When thermal ALD of Ir on Ir(111) using Ir(CH₂CHCH₂)₃ and (CH₃)₂NNH₂ (doses: 10 Pa for 2 s then 100 Pa for 10 s, with 5 s purges) is calculated with a mean-field microkinetic model on optB88-vdW//rev-vdW-DF2 (worse than guessing on published processes) (remark: this model missed its lab check; the precursor already loosens a ligand as it lands; the model has no sink for the precursor's carbon, so any that stays limits growth; no growth of Ir, with solid C favoured; that may be false, as this functional puts deposition too far uphill), the net growth per cycle of iridium at a deposition temperature of 200 °C is 0.033 atoms/nm².